First-principles data

* ZnO (I4/m), (110) surface, 5.8 Å film: DFT-PBEsol electron affinity 4.21 eV [expt.: ZnO (hexagonal, P63mc): electron affinity 4.57 eV]
* In<sub>4</sub>PSb<sub>3</sub> (R3m, #160), (11-20) face, 4.5 Å film: DFT-PBEsol electron affinity 3.73 eV
* Cl<sub>4</sub>CuLi<sub>3</sub> (R3m, #160), (11-20) face, 3.8 Å film: HISS electron affinity 1.93 eV
* BiInSe<sub>3</sub> (Pnma, #62), (100) face, 9.8 Å film: GAM electron affinity 5.01 eV